BaSr3Ge2As4 [P21] / PBEsol+D3(BJ) / formation energy referenced to the P21/c phases of Ba2GeAs2 and Sr2GeAs2 6.419 meV atom⁻¹